compound; case; method; remark; mean initial-state N 1s binding energy shift of 3 atoms at 2.4 Å from the defect centre, relative to the pristine crystal [eV]; initial-state shift in N 1s core-electron binding energy (ΔCEBE) from its perfect-crystal value, for a single atom 3.6 Å from the defect center [eV]; mean initial-state N 1s binding energy shift of 3 atoms at 4.2 Å from the defect centre, relative to the pristine crystal [eV]
2H-AlN; complex of substitutional sulfur on the nitrogen site and substitutional scandium on the aluminum site (S_N–Sc_Al), q = +1; DFT-r2SCAN; such values missed their lab check; 0.09; 1.21; 0.53